Task: estimate the LAK on r2SCAN geometries result for a Ga atom (neighbours O at 1.82, 1.82 and 1.88 Å; nearest metal In at 3.14 Å; 1.74 Å from the defect) with the most spin in its sphere at an O vacancy (charge +1; the missing O was bonded to 2 In and 1 Ga; nearest metals Ga at 1.7 Å, In at 2.3 Å, In at 2.3 Å, Ga at 3.3 Å and Zn at 3.3 Å) in amorphous InGaZnO4 of low density (4.75 g/cm³) (remark: a learned potential made the glass; this form is never the stable one in HSE06).
Answer: net s spin on the atom (in its PAW sphere) 0.104 electrons, net p spin on the atom (in its PAW sphere) 0.085 electrons and net d spin on the atom (in its PAW sphere) 0.004 electrons